{"formula": "orthorhombic Cr2B", "case": "+1.5% uniaxial strain along [100]", "xc": "DFT (PBEsol)", "remark": "doubtful: the average over energy may be far from the value at the Fermi level itself, and can even change the other way", "density of states within about 0.4 eV of the Fermi level [states/eV per atom]": 0.816}
{"formula": "Br", "sg": "Cmce, #64", "xc": "rVV10", "computed smallest direct gap [eV]": 1.232}